Calculations on A15 V3Ge (-1% [001] uniaxial strain) with HSE12s yield an electronic DOS in a window of about ±0.2 eV centered on the Fermi energy of 0.793 states/eV per atom, a strain energy Es of -1.533 meV atom⁻¹ and a longitudinal stress in uniaxial tension (+) or compression (−) of -0.926 GPa.
Calculations on Ti2RhPtGa2 (P-6m2) with PBEsol yield a frequency of the lowest Γ-point optical mode (negative values denote imaginary frequencies) of 41.67 cm⁻¹, a 300 K lattice-scattering resistivity in the basal plane of 37.67 uOhm cm, an e-ph resistivity at 300 K (I ∥ c) of 17.57 uOhm cm, an electron-phonon interaction constant lambda of 0.563 and a 300 K electron mean free path of 4.620 nm.
Calculations on In2WAsO8 (Cmmm) (cell parameters taken from WIn2SbO8) with HSE06 yield an electronic DOS in a window of about ±0.4 eV centered on the Fermi energy of 0.088 states/eV per atom.
With HSE06, we obtain for W4S2TeSe5 (Cm) a calculated energy gap of 1.2 eV.
Calculations on InV4C2As (P-6m2) with PET-OMAD-S (machine-learned potential) yield a bulk elastic modulus of 169 GPa.
Calculations on Mg2HgZn2Se5 (R3m) (+3% uniaxial strain along [11-20]) with B1WC yield a calculated smallest valence-to-conduction band gap at the same k-point of 1.340 eV.
With HSE06, we obtain for Al3P2As (P3m1) (+0.75% [1-100] uniaxial strain) a calculated smallest valence-to-conduction band gap at the same k-point of 3.208 eV.
Calculations on Zn7S4Se3 (R3m) with PET-OMat-S (machine-learned potential) yield a formation energy of -0.8 eV per atom.
With SOGGA, we obtain for AgC2N3 (Cmcm) (remark: doubtful) a mh* (harmonic average over directions) of 1.159 m₀.
When PbO2 (β, P42/mnm) is measured, the optical gap is 1.7 eV. With HSE06, we obtain for PbO2 (I41/amd) a calculated energy gap of 0.8 eV.
With r2SCAN, we obtain for Ti2Zr3HfN6 (P-3m1) an electronic DOS in a window of about ±0.4 eV centered on the Fermi energy of 0.360 states/eV per atom.
With HSEsol, we obtain for TaRu5Si4 (P4/mmm) an atomic volume of 13 Å^3/atom.
Calculations on Ga6N4PAs (P3m1) with r2SCAN yield a lattice parameter a of 3.418 angstrom, a lattice constant c of 17.02 angstrom, a crystallographic density Dx of 5.597 g/cm^3 and a mean nearest-neighbor separation of 2.032 angstrom.
With r2SCAN, we obtain for PbCdBe2Se4 (I-4) an average electron effective mass of 0.37 m₀.
Calculations on Cs2SiCl6 (Fm-3m) with HSE06 yield a calculated energy gap of 4.7 eV.
With SOGGA, we obtain for In4N3As (P3m1) (-1.2% [0001] uniaxial strain) a frequency of the lowest Γ-point optical mode (negative values denote imaginary frequencies) of 29.55 cm⁻¹.
With PET-OMat-S+D3(BJ) (machine-learned potential), we obtain for ordered AlSb0.25As0.75 (P-43m) a formation energy of -0.3 eV per atom.
With PBEsol, we obtain for Ca3SSe2 (Immm) an average electronic part of the relative permittivity of 5.635 and a polarization-averaged long-wavelength refractive index of 2.374.
With r2SCAN, we obtain for ordered Sn0.125Si0.875C (F-43m) (remark: without LO-TO splitting) a highest optical phonon frequency at Γ of 857 cm⁻¹.
With RPA@r2SCAN, we obtain for MoTaSSe3 (P3m1) a formation energy of -0.9 eV per atom.
Calculations on InY3N (Pm-3m) with PET-OMAD-S (machine-learned potential) yield a bulk elastic modulus of 87 GPa.
With HISS, we obtain for Ca4PBiBr2 (P2/m) a calculated smallest valence-to-conduction band gap at the same k-point of 1.425 eV.
Calculations on AlCo3Mn2 (Cmmm) (ε_biax = +0.75% in the (100) plane) with r2SCAN yield a lattice parameter a of 3.977 angstrom, a b lattice parameter of 12.08 angstrom, a lattice constant c of 2.877 angstrom, a crystallographic density Dx of 7.536 g/cm^3, a mean nearest-neighbor separation of 2.454 angstrom and a shortest Al–X distance (X in the first shell) of 2.454 angstrom.
With PET-OMat-S (machine-learned potential), we obtain for GaIn3P3Sb (R3m) (+3% [1-100] uniaxial strain) an atomic volume of 28 Å^3/atom.